DFT results

When a free-standing (110) slab of monoclinic (P21/c) HfO2 with 8 cation layers (3 added O (peroxo) per side per 38 Å² cell) is calculated with r2SCAN+rVV10 (remark: not checked against measurements), the deviation of the cation interplanar spacing d_1,2 from its bulk value (planes indexed from the surface, averaged over the two film surfaces) is -9.4 %, the deviation of the cation interplanar spacing d_2,3 from its bulk value (planes indexed from the surface, averaged over the two film surfaces) is 3.1 %, the deviation of the cation interplanar spacing d_3,4 from its bulk value (planes indexed from the surface, averaged over the two film surfaces) is -0.9 % and the deviation of the cation interplanar spacing d_4,5 from its bulk value (planes indexed from the surface, averaged over the two film surfaces) is 0.6 %. When a free-standing (112) slab of tetragonal (P42/nmc) Hf0.5Zr0.5O2 with 8 cation layers (indexed using lattice parameters 3.6, 3.6 and 5.2 Å, Hf planes alternating with Zr planes, 2 exchange(s) of type O → 2 F per 37 Å² on each of the two surfaces) is calculated with r2SCAN+rVV10 (remark: not checked against measurements), the deviation of the cation interplanar spacing d_1,2 from its bulk value (planes indexed from the surface, averaged over the two film surfaces) is -5.2 %, the deviation of the cation interplanar spacing d_2,3 from its bulk value (planes indexed from the surface, averaged over the two film surfaces) is 5.9 %, the deviation of the cation interplanar spacing d_3,4 from its bulk value (planes indexed from the surface, averaged over the two film surfaces) is -0.9 % and the deviation of the cation interplanar spacing d_4,5 from its bulk value (planes indexed from the surface, averaged over the two film surfaces) is 2.8 %. When a free-standing (100) slab of tetragonal (P42/nmc) ZrO2 with 8 cation layers (top and bottom surfaces each with 2 H2O added per 37 Å², Miller indices of the 3.6 × 3.6 × 5.2 Å cell) is calculated with r2SCAN+rVV10 (remark: not checked against measurements), the deviation of the cation interplanar spacing d_1,2 from its bulk value (planes indexed from the surface, averaged over the two film surfaces) is -16.4 %, the deviation of the cation interplanar spacing d_2,3 from its bulk value (planes indexed from the surface, averaged over the two film surfaces) is 11.9 %, the deviation of the cation interplanar spacing d_3,4 from its bulk value (planes indexed from the surface, averaged over the two film surfaces) is -6.5 % and the deviation of the cation interplanar spacing d_4,5 from its bulk value (planes indexed from the surface, averaged over the two film surfaces) is 6.0 %.